{"compound": "pristine In₀.₅Ga₀.₅As (110) facet", "system": "O atom (bonded to O, and to As of the surface) of intact adsorbed O3, at a coverage of 0.69/nm²", "method": "PBEsol ΔSCF on r2SCAN+rVV10 geometries", "remark": "not checked against measurements; the alloy is an ordered stand-in; at best metastable, as a reacted form is lower; less sure, as electrons probably drifted into a level that the hole pulls down", "O 1s core-level shift (CLS) from O bonded to O in the free O₃ molecule [eV]": -5.12}
{"compound": "Ir(111) slab with a p(2×2) array of O adatoms in threefold fcc positions (¼ monolayer)", "system": "O atom (in C4CrO4; bonded to C, and to Ir of the surface) of reacted Cr(CO)6 (split into C4CrO4 (on Ir), CO2 (with O from the slab, with no bond to the surface) and CO (on Ir)), at a coverage of 0.98/nm²", "method": "PBEsol ΔSCF on r2SCAN+rVV10 geometries", "remark": "not checked against measurements; other products may be lower", "O 1s binding energy shift relative to O bonded to C in gas-phase Cr(CO)₆ (work function of the adsorbate-free surface added) [eV]": -2.65}
{"compound": "reaction Rh(hfac)(CO)2* → Rh(CO)2* + hfac* on Rh(111) precovered with 23.5 B per nm²", "system": "1.57 nm² cell, hfac: hexafluoroacetylacetonate", "method": "harmonic transition-state theory on r2SCAN+rVV10//rev-vdW-DF2", "remark": "the same calculation in rev-vdW-DF2 missed its lab check on clean surfaces' barriers; the surface itself rearranges; the layer has a lower arrangement that the search missed; the saddle has no imaginary mode on a rigid slab; the search may have missed a lower arrangement of the layer; DFT didn't follow the whole path; an earlier saddle may be higher; the slab's lower magnetic state isn't used; may be too fast, as any rise to the separated fragments isn't counted", "log10 of the forward rate constant in s⁻¹ at 200 °C": 7.3, "log10 of the forward rate constant in s⁻¹ at 300 °C": 8.2, "log10 of the forward rate constant in s⁻¹ at 400 °C": 8.8}
{"compound": "Os (osmium)", "space_group": "P6₃/mmc", "system": "vacancy-mediated migration of vanadium, occupying the Os lattice site, associated with a missing Os atom", "method": "r²SCAN", "remark": "not checked against measurements", "Em in the (001) plane [eV]": 3.09, "upper bound on the migration barrier for three-dimensional diffusion [eV]": 3.15, "E_saddle,max (solute hops) − E_min (solute–vacancy pair) [eV]": 1.59, "solute–vacancy binding enthalpy at 0 K (positive when the pair is bound) [eV]": -0.03}
{"compound": "fluorine-passivated Si(100)-2×1 surface with a single F on every dimer atom", "system": "surface Si atom (bonded to H and 3 Si; 1.5 Å below the adsorbate-free surface's top heavy atom) beside reacted SiH3(NiPr2) (split into C6H16FNSi (with F from the slab, with no bond to the surface) and H (on Si)), at a coverage of 0.85/nm²", "method": "HSE06 ΔSCF on r2SCAN+rVV10 geometries", "remark": "its lab check passed, but had no case like this; other products may be lower; less sure, as electrons probably drifted into a level that the hole pulls down", "Si 2p3/2 BE (vs. E_vac of the adsorbate-free surface, one-point calibration to experiment) [eV]": 105.87, "ΔBE(Si 2p3/2) vs. the substrate peak [eV]": 0.15}
{"compound": "Nb(110) + 13.0 Br/nm² (adsorbed on the bare surface)", "system": "removal of one surface atom as NbBr5(g), surface unit cell of 0.92 nm²", "method": "rev-vdW-DF2//r2SCAN+rVV10", "remark": "not checked against measurements; a rebuilt layer, which a real surface needn't reach; an upper bound", "removal energy at the easiest site found, with any ligands taken from the surface [eV]": 0.60}
{"compound": "reaction MoH2Cp2* → MoH2(Cp)* + (Cp)* on Mo(321) precovered with 1.8 (Cp) per nm²", "system": "1.67 nm² surface supercell", "method": "harmonic transition-state theory on optB88-vdW//rev-vdW-DF2", "remark": "the same calculation in rev-vdW-DF2 missed its lab check on clean surfaces' barriers; the barrier may be far too high, as the path may not begin at the reactant's lowest pose; any barrier to entering the layer is left out; may be too fast, as any rise to the separated fragments isn't counted", "decadic logarithm of the reactive sticking coefficient at 300 °C in the absence of blocking by the layer": 0.0}
{"compound": "amorphous In-Zn oxide (In:Zn = 2:1)", "system": "O atom (neighbours Zn at 1.95 Å (which has 5 O), In at 2.10 Å (6 O), In at 2.20 Å (5 O), In at 2.36 Å (6 O); 2.47 Å from the defect) at interstitial H (charge -1; as H on metal; nearest metals Zn at 2.0 Å, In at 2.0 Å, Zn at 2.0 Å, Zn at 2.3 Å and Zn at 3.1 Å)", "method": "LAK on r2SCAN geometries", "remark": "such values missed their lab check; a learned potential made the glass; it may ionize in a larger cell; usually not the lowest form at this charge", "¹⁷O quadrupole coupling C_Q (eQV_zz/h) [MHz]": 2.17, "EFG asymmetry parameter η": 0.75}
{"compound": "first-order saddle point on the gas-phase protolysis pathway from GeCl(OCH₃)₃ + CH₃OH to Ge(OCH₃)₄ + HCl", "system": "along the singlet reaction coordinate", "method": "ωB97X-D3(BJ)", "Ge···Cl separation in the bond undergoing cleavage [Å]": 2.88, "Mayer bond order (MBO) of the Ge–Cl bond being broken": 0.34, "H···O separation in the bond undergoing cleavage [Å]": 1.07, "Mayer bond order (MBO) of the H–O bond being broken": 0.65, "interatomic distance R(Ge-O) of the incipient bond [Å]": 1.88, "BO_Mayer(Ge–O) of the forming bond": 0.70}
{"compound": "Ru diffusion in bulk fcc Cu", "method": "RPBE", "remark": "the same calculation in r2SCAN missed its lab check", "energy difference between substitutional Ru and the most stable state of Ru there [eV]": 0.00, "energy difference between the substitutional Ru–vacancy pair on Cu sites and the most stable state of Ru there [eV]": 0.98}
{"compound": "MoSi₂ (molybdenum disilicide)", "space_group": "I4/mmm", "system": "Si-rich by 0.2 at.%", "method": "PBEsol + transition-state theory with r2SCAN vibrations", "remark": "the same calculation in r2SCAN missed its lab check on diffusion in compounds; a lower path may exist; may not be converged with the cell's size", "activation energy for net-transport (non-tracer) diffusion of whole formula units in the basal plane at 300 °C [eV]": 4.19, "log10 of the mass-transport (not tracer) diffusion coefficient of whole formula units in cm²/s at 100 °C in the basal plane": -60.2, "log10 of the mass-transport (not tracer) diffusion coefficient of whole formula units in cm²/s at 300 °C in the basal plane": -40.3, "log10 of the mass-transport (not tracer) diffusion coefficient of whole formula units in cm²/s at 400 °C in the basal plane": -34.9}
{"compound": "third transition state in the aqueous cleavage of the Si-N bond of Si(NHSiH3)2(NH2)-NHSiH3 (a cluster model of silicon nitride) by HO2⁻ (keeping its O-O bond)", "system": "3 further explicit waters, etchant at 1 mol/L, associative path; at this point: Si-N breaks", "method": "B3LYP-D4/C-PCM", "Si–N_LG distance (LG: leaving group) [Å]": 2.376, "modulus of the imaginary frequency ωi [cm⁻¹]": 86}
{"compound": "rupture of the Si–N linkage of Si(NH₂)₃–NHSi(OH)₃ (a molecular model of silicon nitride) by HF and H₃O⁺ acting together in water", "system": "associative reaction path, 1 M etchant as a preformed complex, 3 added explicit waters", "method": "PBE0-D3(BJ)/SMD//B3LYP-D4", "remark": "this method missed its lab check; in ωB97M-V/SMD it lies below a neighboring minimum, so is no barrier from that side", "ΔG_TS4 relative to the sum of the isolated reactants (transfer of 2 H, T = 25 °C) [kJ mol⁻¹]": -104.3, "relative Gibbs energy of transition state 6 (separated reactants = 0), H transfer, 25 °C [kJ mol⁻¹]": -135.2}
{"compound": "CdF₂ (111) surface", "system": "reaction Cd* + F* + SiI4(g) → CdI* + SiFI3(g) at a top Cd atom (originally bonded to 7 F), surface unit cell of 1.50 nm²", "method": "HSE06-D3(BJ)//r2SCAN+rVV10", "remark": "not checked against measurements", "ligand-uptake reaction energy [eV]": -1.85}
{"compound": "homogeneous gas reaction in which WHCl₅ and BH₃ swap ligands to yield WH₂Cl₄ and BH₂Cl", "method": "r2SCAN-D4//ωB97X-D3(BJ)", "remark": "not checked against measurements", "enthalpy change from reactants to products at 298 K [kJ mol⁻¹]": -59.5}
{"compound": "elementary step RuH₂(PF₃)₃* → RuH(PF₃)₃* + H* at the Al/Ru-terminated (110) surface of RuAl", "method": "rev-vdW-DF2", "remark": "this method puts whole depositions too far uphill", "energy change of the surface reaction, each species adsorbed on its own [eV]": -0.27}
{"compound": "hydroxylated wurtzite ZnO(10-10), with 3.0 terminal OH, 3.0 bridging OH and 3.0 H2O per nm²", "system": "reaction O-H* + AlMe3 → O-AlMe2* + CH4 (first ligand exchange), 1.34 nm² cell", "method": "HSE06-D3(BJ)//r2SCAN+rVV10", "remark": "not checked against measurements", "precursor-state adsorption energy before reaction (negative = bound) [eV]": -1.57, "reaction energy ΔE, separated reactants → separated products [eV]": -3.08, "reaction energy to the adsorbed product state, referenced to the separated reactants, before desorption [eV]": -3.31, "desorption energy of the gas-phase product [eV]": 0.22}
{"compound": "sapphire (aluminium oxide)", "system": "nitrogen-magnesium pair (N_O–Mg_Al), charge -1, spin 1/2, about C1 symmetry, nucleus: Al with 5 O at 1.88 to 1.97 Å and 1 N at 1.96 Å, 1.96 Å from the atom with the most spin", "method": "r2SCAN on HSE06 geometries", "²⁷Al nuclear quadrupole coupling constant (NQCC) [MHz]": -5.00, "atomic spin population (Voronoi partitioning) [electrons]": -0.001}
{"compound": "diamond-cubic Ge", "space_group": "Fd-3m", "system": "Co on Ge's site, at the measured lattice, charge -1, spin 1, about C3v symmetry, nucleus: Ge with 4 Ge at 2.44 to 2.46 Å, 3.99 Å from the atom with the most spin, mean of 3 alike", "method": "HSE", "remark": "sensitive to the k-mesh; the isotropic part lacks core polarization", "⁷³Ge Fermi contact hyperfine interaction [MHz]": -2.28, "b(⁷³Ge) (hyperfine tensor with A∥ = a + 2b) [MHz]": 0.54}
{"compound": "4H-silicon carbide", "system": "fluorine-phosphorus pair (Fᵢ–P_Si), 4H polytype, charge +1, spin 1/2, on the quasi-cubic site of Si, about C1 symmetry, nucleus: P with 4 C at 1.77 to 1.84 Å, part of the defect, 1.77 Å from the atom with the most spin", "method": "HSE", "remark": "this charge is never the stable one", "atomic spin population (Voronoi partitioning) [electrons]": 0.010, "s-projected spin magnetization within the atom's PAW sphere [electrons]": -0.002, "net p-electron spin within the atom's projector augmented-wave sphere [electrons]": -0.013, "d contribution to the site's PAW-sphere spin magnetisation [electrons]": 0.017}
{"compound": "SiH3CH3 adsorbed on Si-terminated Mo3Si(110) precovered with 3.7 N(CH3)2 per nm²", "system": "1.35 nm² cell", "method": "optB88-vdW//rev-vdW-DF2", "remark": "the same calculation in rev-vdW-DF2 missed its lab check on clean surfaces; the layer rearranges into a higher form than its reference, and a lower one may exist; the search may have missed a lower arrangement of the layer", "adsorption energy, with more negative values meaning stronger binding [eV]": -1.08, "E_ads − E_ads(clean surface), positive if weaker [eV]": 0.22}
{"compound": "additional titanium atom in the amorphous AlN matrix", "system": "charge q = +1, EF − E_VBM = Eg/2, mean of the per-cell minimum-energy sites", "method": "PBEsol on r2SCAN geometries", "remark": "not checked against measurements; a learned potential made the glass; an electronic state is unsure", "formation energy in the Ti-rich limit (bulk Ti reference) [eV]": 0.11, "E_sol vs. isolated Ti atom [eV]": -5.72}
{"compound": "RuSi (ruthenium monosilicide)", "space_group": "Pm3̄m", "system": "tensile axis ∥ [221], all other σij = 0", "method": "GGA-PBEsol", "remark": "past the first instability in r2SCAN", "true stress σ at a tensile strain of 22.5% [GPa]": 23.2, "true stress σ at a tensile strain of 25% [GPa]": 23.3, "true stress σ at a tensile strain of 27.5% [GPa]": 23.2, "true stress σ at a tensile strain of 30% [GPa]": 22.9, "true stress σ at a tensile strain of 32.5% [GPa]": 22.7}
{"compound": "a Si vacancy near the interface of Si4O5N2 on Si(001)", "system": "1.0 Å into the Si from interface 1, at a site bonded to 1 O + 3 Si", "method": "HSE", "remark": "one site in one model; this method missed its lab check", "thermodynamic charge-state transition energy (+1/0) from the top of the silicon valence band [eV]": 0.40, "trap level depth Ec − Et for the +1/0 transition, relative to Ec of silicon [eV]": 0.73, "(+1/0) charge transition level above the VBM of amorphous Si₄O₅N₂ [eV]": 2.90, "separation between the amorphous Si₄O₅N₂ conduction-band edge and the +1/0 trap level, EC − Et [eV]": 3.11}
{"compound": "Al(CH3)2 adsorbed on Al-terminated γ-TiAl(110) precovered with 4.4 N(CH3)2 per nm²", "system": "1.37 nm² surface supercell", "method": "rev-vdW-DF2", "remark": "this method missed its lab check on clean surfaces; the layer rearranges into a higher form than its reference, and a lower one may exist; an adsorbed state may be short-lived", "E_ads − E_ads(clean surface), positive if weaker [eV]": 0.32}
{"compound": "AlN (aluminum nitride)", "system": "vacancy-zinc pair (V_Al–Zn_Al), charge -1, spin 3/2, about Cs symmetry, nucleus: N with 3 Al at 1.86 to 1.89 Å, 3.49 Å from the atom with the most spin, mean of 2 alike", "method": "HSE", "nitrogen-14 hyperfine interaction tensor eigenvalue closest to zero [MHz]": -1.55, "¹⁴N HFC principal value Aii (second largest in magnitude) [MHz]": -1.58, "A(¹⁴N) principal value (largest in magnitude) [MHz]": 33.2, "core polarisation term of the ¹⁴N isotropic HFCC [MHz]": -11.5}
{"compound": "a-InGaZnO (In:Ga:Zn = 3:2:1)", "system": "O atom (bonded to 2 In and 1 Ga; 3.30 Å from the defect) at an O vacancy holding one H (charge -1; as H on metal; the missing O was bonded to 2 In and 1 Ga; nearest metals Ga at 1.9 Å, In at 2.3 Å, In at 2.3 Å, In at 3.3 Å and In at 3.5 Å)", "method": "r²SCAN", "remark": "not checked against measurements; a learned potential made the glass; it may ionize in a larger cell; metals trap two of the electrons, and in HSE06 such forms are almost never as stable as charge +1; without the cell's charged background, about 0.2 eV higher per unit of positive charge; with the core hole its sign may differ", "O 1s BE shift (initial state only) vs. mean O BE of the defect-free film [eV]": -0.68, "O 1s BE shift (initial state only, same atom, defective minus pristine) [eV]": 0.24}
{"compound": "gaseous PtMe3(NH2)", "system": "name: amidotrimethylplatinum", "method": "B2GP-PLYP-D3(BJ)//ωB97X-D3(BJ)", "remark": "not checked against measurements", "vertical ionization energy [eV]": 8.32, "AIE [eV]": 7.61, "EA_v [eV]": 0.32, "adiabatic electron affinity [eV]": 1.30}
{"compound": "gas-phase reaction of Ir(CH₂CHCH₂)(CO)₃ with N₂H₄ giving the oxidative-addition product Ir(CH₂CHCH₂)(NH₂)₂(CO)₃", "method": "ωB97M-V//ωB97X-D3(BJ)", "remark": "this method missed its lab check on activation energies", "Δ‡H at 298 K (singlet PES, referenced to separated reactants) [kJ mol⁻¹]": 246.2}
{"compound": "O interstitial defect in the vicinity of the orthorhombic HfO₂(100)/a-SiO₂ interface", "system": "0.1 Å into the orthorhombic HfO2 from interface 1, bonded to 1 Hf + 1 O at charge +1, bonded to 1 Hf + 1 Si at charge -2", "method": "HSE", "remark": "one site in one model", "net spin moment, q = -1 [Bohr magnetons]": 1, "nearest-neighbour distance of the O atom (O–Si), q = -1 [Å]": 1.777, "IAO partial charge on O (charge state -1) [e]": -0.51, "largest atomic Hirshfeld spin population, on O, charge state -1 [Bohr magnetons]": 0.79}
{"compound": "zinc blende Si₀.₅Ge₀.₅", "space_group": "F4̄3m", "system": "hydrogen-tin pair (Hᵢ–Sn_Ge), an ordered alloy, charge 0, spin 1/2, about C3v symmetry, nucleus: Sn with 4 Si at 2.55 to 2.85 Å, part of the defect and with the most spin", "method": "r2SCAN on HSE06 geometries", "remark": "this charge is never the stable one; sensitive to the k-mesh; rough, as it's sensitive to the k-mesh; the isotropic part lacks core polarization", "Fermi contact term of the ¹¹⁹Sn hyperfine interaction [MHz]": -1198, "anisotropic ¹¹⁹Sn hyperfine coupling constant b (A∥ = a + 2b) [MHz]": -210}
{"compound": "water-solvated [Cd(CH₂N₅)₂(H₂O)₄] complex", "system": "octahedral, singlet, ligand bound by 2 ring N; ligand, in any protonation state: 5-aminotetrazolate", "method": "B3LYP-D4/C-PCM with 12 explicit outer waters", "mean cadmium–ring nitrogen bond length [Å]": 2.296, "mean Cd–O(water) bond distance [Å]": 2.398, "hydrogen-bond number NHB (donor: solute, acceptor: outer waters)": 6, "number of hydrogen bonds accepted from outer-sphere water molecules": 7}